Calculated properties

When a neutral O self-interstitial in wurtzite BeO ((0001) biaxial strain ε = +2.4%, 36-atom cell, Be-rich limit) is calculated with MACE-MPA-0 (machine-learned potential), the formation enthalpy is 8.70 eV. We ran r2SCAN+D3(BJ) on a neutral Sb monovacancy in BiSbSeTe2 (space group P-1) (vs. pure elements, 30 atoms/cell) and found that its formation enthalpy is 2.31 eV. We ran PBEsol on a neutral O monovacancy (site 1 of 3) in Sn3GeO8 (space group Immm) (vs. pure elements, 24 atoms/cell) and found that its formation enthalpy is 4.06 eV. When a neutral O vacancy (next to 3 Si) in MgSiO3 (space group C2/m) (30-atom cell, from the pure elements) is calculated with PBEsol, the formation enthalpy is 6.40 eV.